Simulation summary

[r2SCAN+rVV10 with HSE06 band edges] MoSi2 (101)/LaAsTe (001) (remark: this method failed a lab check: a barrier's change between two metals on one substrate): hole injection barrier = 0.37 eV
[r²SCAN] RbBe2F5 [C2, no. 5], T = 300 K: lattice thermal conductivity = 1.9 W/(m K), lattice thermal conductivity κ_pure of isotopically pure material = 1.9 W/(m K), lattice thermal conductivity κL for 100 nm grains = 1.8 W/(m K), thermal diffusivity of the lattice = 0.86 mm²/s, heat-capacity-weighted anharmonic linewidth (% of frequency) = 5.3